Computed values

compound & space group & system & theory & electronic density of states near the Fermi level (within about 0.4 eV) [states/eV per atom] \\
\hline
Ti3Si2 & P4/mbm, No. 127 & neutral Ti-site vacancy (6-fold site), cell size N_atoms = 30 & DFT-HSE06 & 0.539 \\
YRhPtSi2 & I-4m2, No. 119 & neutral Rh-site vacancy, cell size N_atoms = 25 & DFT-PBEsol & 0.453 \\